Simulation summary

Task: estimate the PET-OMat-S (machine-learned potential) result for Mg8Bi (I4/mmm, #139).
Answer: C44 16.33 GPa, polycrystalline Poisson's ratio ν (Hill average) 0.323, isotropic aggregate VP 4.420 km s⁻¹, transverse wave speed cT in a polycrystalline solid 2.258 km s⁻¹ and Debye temperature derived from elastic moduli 262.0 K